Simulation summary

LuTaO₄ (lutetium orthotantalate) (space group P2₁, monoclinic)
functional: GGA-PBEsol
calculated minimum vertical band gap: 3.323 eV

Zr6AlSiC4 (space group P-6m2)
functional: PET-MAD-S 1.6 (machine-learned potential)
cell volume per atom: 15.7 Å3/atom